Simulation summary

[optB88-vdW//rev-vdW-DF2] the reaction CH3CNHC* → CH3CNC* + H* on Rh(111) (remark: not checked against measurements): reaction energy relative to isolated adsorbed species, without coadsorbate interactions = 0.11 eV
[r2SCAN+rVV10//rev-vdW-DF2] the reaction CHCHCHCHCHCHCHC* → CHCHCHCH* + CHCHCHC* on Al-terminated θ-CuAl2(001) (remark: not checked against measurements): reaction energy relative to isolated adsorbed species, without coadsorbate interactions = 0.35 eV
[rev-vdW-DF2 on r2SCAN+rVV10 geometries] hydrogen-free silicon oxycarbide glass with 9 atomic percent carbon (simulated as Si42C10O64), reaction Si-O + H2O → Si-OH + H-O of one molecule with one Si-O bond, for one representative 1.63 Å Si–O bond, attacked Si coordinated by 4 O, leaving O by 2 Si, Si–O–Si angle 134° (remark: the same calculation in r2SCAN+rVV10 missed its lab check on reaction energies; the glass is a bond-switching model; the attacked bond doesn't fully break): energy of the product minus that of the free molecule plus the empty glass = 0.63 eV
[RPBE//rev-vdW-DF2] the reaction SiCH3* + H* → CH4* + Si* on Si-terminated CoSi2(111) (remark: not checked against measurements): reaction energy relative to isolated adsorbed species, without coadsorbate interactions = 0.40 eV
[r2SCAN+rVV10//rev-vdW-DF2] CHCHCHCC(a) → CCHCHCC(a) + H(a) on the Mo(111) facet (remark: not checked against measurements): reaction energy relative to isolated adsorbed species, without coadsorbate interactions = -0.03 eV
[optB88-vdW//rev-vdW-DF2] the reaction SiH2I* → SiH2* + I* on Mo/Si-terminated tetragonal MoSi2(110) (remark: not checked against measurements): reaction energy relative to isolated adsorbed species, without coadsorbate interactions = -0.35 eV
[RPBE//r2SCAN+rVV10] Si(111) with one H bonded to every outermost Si atom, etch step (*Si)SiF3 → *SiF + SiF2(g) (SiF2 leaving; once the site has reacted with 2 HF), cell area 1.15 nm² (remark: r2SCAN+rVV10 missed its lab check on desorption): ΔE_rxn (to separated products) = 1.24 eV, desorption energy of the gaseous reaction product = -0.15 eV
[r2SCAN+rVV10] amorphous Si3N4 with 4.3 NH2 and 4.3 NH per 100 Å² of surface, reaction [C2H3O2]* + MoO2(acac)2 → acac* + [C2H3O2]MoO2(acac) (MoO2(acac)2 = bis(acetylacetonato)dioxomolybdenum) at a full inhibitor layer of acetic acid (bound by AcOH + NH2* → C2H3O2* + NH3; 4.3 per nm²), supercell area of 1.16 nm² (remark: not checked against measurements; its edge-sharing tetrahedra may be unusually reactive; one patch of a glass that a learned potential made; the slab has a lower form): ΔE_rxn (separated reactants → adsorbed products) = 1.16 eV, reaction energy from the separated reactants to the separated products = 0.74 eV
[RPBE//r2SCAN+rVV10] clean Si(001)-2×1, strained by −3.0% in its plane, reaction In (adatom) + Si (top layer) → In (top layer) + Si (adatom) (an adatom's exchange into the top layer), 2.22 nm² cell (remark: not checked against measurements): E_rxn = 1.10 eV
[rev-vdW-DF2//r2SCAN+rVV10] clean TiN (100) facet, reaction Mo(NtBu)2(NMe2)2 → Mo(NtBu)2(NMe2)* + NMe2* (Mo(NtBu)2(NMe2)2 = bis(tert-butylimido)bis(dimethylamido)molybdenum) at a full inhibitor layer of 3-hexyne (bound by hexyne → C6H9* + ½ H2; 2.8 per nm²), less one molecule per cell,, supercell area of 1.78 nm² (remark: not checked against measurements; a product has no bond to the surface, and might desorb): ΔE_rxn (separated reactants → adsorbed products) = 0.01 eV
[r2SCAN+rVV10//rev-vdW-DF2] reaction Ru(Me-amd)(CO)2* → Ru(CO)2* + Me-amd* on Al-terminated RuAl(100), Me-amd: N,N'-dimethylacetamidinate (remark: this method puts whole depositions too far uphill): reaction energy relative to isolated adsorbed species, without coadsorbate interactions = -0.43 eV
[RPBE//rev-vdW-DF2] SiCl2I2(ads) → SiCl2I(ads) + I(ads) on Si-terminated C54-phase TiSi2(111) (remark: not checked against measurements): reaction energy relative to isolated adsorbed species, without coadsorbate interactions = -0.97 eV
[rev-vdW-DF2] the reaction CH3C(C)CH* + O* → CH3C(C)C* + OH* on Ru(0001) (remark: not checked against measurements): reaction energy relative to isolated adsorbed species, without coadsorbate interactions = 0.80 eV
[optB88-vdW//rev-vdW-DF2] the reaction Ir(acac)3* → Ir(acac)2* + acac* on Ir(111), acac: acetylacetonate (remark: this method puts whole depositions too far uphill): reaction energy relative to isolated adsorbed species, without coadsorbate interactions = -0.99 eV
[r2SCAN on r2SCAN+rVV10 geometries] H-containing amorphous SiBCN (8 at.% H, simulated as Si28B24N54C8H10), reaction Si-C + H2 → Si-H + H-C of one molecule with one Si-C bond, single site selected for low E_TS, d(Si–C) = 1.82 Å, attacked Si bonded to 3 N + 1 C, leaving C to 1 B + 2 Si at θ = 106°, 133° from this bond (remark: the same calculation in r2SCAN+rVV10 missed its lab check on reaction energies; the glass is a bond-switching model; other bonds change too; this glass's gap and easiest reactions may be those of defects; the attacked bond doesn't fully break; counted from a lower form of the glass): energy of the product minus that of the free molecule plus the empty glass = 0.39 eV
[r2SCAN+rVV10//rev-vdW-DF2] Cl-elimination step SiCl2N(C(CH3)(NCH3))(CH3)(ad) → SiClN(C(CH3)(NCH3))(CH3)(ad) + Cl(ad) on the Ni/Si termination of NiSi(111) (remark: not checked against measurements): reaction energy relative to isolated adsorbed species, without coadsorbate interactions = -0.27 eV